DFT results

orthorhombic GaOPZn (Pmc2_1) by BEEF-vdW -> reflectivity at 589 nm 25.03 %, index of refraction n for 589 nm light 2.898, imaginary refractive index (589 nm) 0.517, index of refraction n for 193 nm light 1.970, imaginary refractive index (193 nm) 2.185
orthorhombic CoMo4NiRh2 (Pmm2), 1:1 superlattice by DFT-PBEsol -> reflectivity at 589 nm 63.94 %, index of refraction n for 589 nm light 4.684, imaginary refractive index (589 nm) 4.432, index of refraction n for 193 nm light 0.998, imaginary refractive index (193 nm) 2.777
tetragonal Au2BaGa2 (P4/nmm) by OFR2 -> reflectivity at 589 nm 65.27 %, index of refraction n for 589 nm light 2.153, imaginary refractive index (589 nm) 3.854, index of refraction n for 193 nm light 0.948, imaginary refractive index (193 nm) 1.837
rhombohedral CdSiTi2 (R-3m) by DFT-r2SCAN -> reflectivity at 589 nm 51.32 %, index of refraction n for 589 nm light 2.805, imaginary refractive index (589 nm) 2.927, index of refraction n for 193 nm light 1.116, imaginary refractive index (193 nm) 2.190
orthorhombic Ag2BiSb (Pma2), 2:2 superlattice by DFT-PBEsol -> reflectivity at 589 nm 70.75 %, imaginary refractive index (589 nm) 4.189, index of refraction n for 193 nm light 0.835, imaginary refractive index (193 nm) 1.899
orthorhombic Hf2Si2TaW (Pmn2_1), 2:2 superlattice by SG4 -> reflectivity at 589 nm 54.21 %, index of refraction n for 589 nm light 3.727, imaginary refractive index (589 nm) 3.196, index of refraction n for 193 nm light 2.042, imaginary refractive index (193 nm) 2.183
Ni2ZnHgGa2 (Pmmm), 1 + 1 superlattice by DFT-r2SCAN -> reflectivity at 589 nm 38.30 %, index of refraction n for 589 nm light 2.335, imaginary refractive index (589 nm) 2.004, index of refraction n for 193 nm light 1.010, imaginary refractive index (193 nm) 1.997
GeSeS (P-4m2), 2 + 2 superlattice by rev-vdW-DF2 -> reflectivity at 589 nm 27.97 %, index of refraction n for 589 nm light 3.216, imaginary refractive index (589 nm) 0.288, index of refraction n for 193 nm light 1.759, imaginary refractive index (193 nm) 1.919
YbPdPtPb (P4/mmm), 1 + 1 superlattice by TASK -> reflectivity at 589 nm 63.90 %, index of refraction n for 589 nm light 2.399, imaginary refractive index (589 nm) 3.877, index of refraction n for 193 nm light 1.227, imaginary refractive index (193 nm) 1.672
NbZn2Tl (P4/mmm) by revTPSS -> reflectivity at 589 nm 50.22 %, index of refraction n for 589 nm light 3.790, imaginary refractive index (589 nm) 2.740, index of refraction n for 193 nm light 0.910, imaginary refractive index (193 nm) 3.102
orthorhombic CoNiTa4 (Cmmm), 2:2 superlattice by DFT-r2SCAN -> reflectivity at 589 nm 58.05 %, index of refraction n for 589 nm light 3.410, imaginary refractive index (589 nm) 3.615, index of refraction n for 193 nm light 1.712, imaginary refractive index (193 nm) 2.526
D019 Ti3Sn (P63/mmc) by DFT-r2SCAN -> reflectivity at 589 nm 51.82 %, index of refraction n for 589 nm light 3.038, imaginary refractive index (589 nm) 2.986, index of refraction n for 193 nm light 1.652, imaginary refractive index (193 nm) 2.507
tetragonal NiPd2Ta (I4/mmm) by DFT-r2SCAN -> reflectivity at 589 nm 56.69 %, index of refraction n for 589 nm light 4.961, imaginary refractive index (589 nm) 3.208, index of refraction n for 193 nm light 1.285, imaginary refractive index (193 nm) 2.385
tetragonal Ni2PdPtSi2 (P4mm), 1:1 superlattice by DFT-PBEsol -> reflectivity at 589 nm 51.84 %, index of refraction n for 589 nm light 3.190, imaginary refractive index (589 nm) 2.989, index of refraction n for 193 nm light 1.945, imaginary refractive index (193 nm) 1.967
orthorhombic Ni2Pd2Si (Cmm2), 2:2 superlattice by DFT-r2SCAN -> reflectivity at 589 nm 56.58 %, index of refraction n for 589 nm light 2.537, imaginary refractive index (589 nm) 3.296, index of refraction n for 193 nm light 1.254, imaginary refractive index (193 nm) 1.752
PtZn3 (I4/mmm) by DFT-PBEsol -> reflectivity at 589 nm 52.32 %, index of refraction n for 589 nm light 3.232, imaginary refractive index (589 nm) 3.034, index of refraction n for 193 nm light 1.226, imaginary refractive index (193 nm) 2.115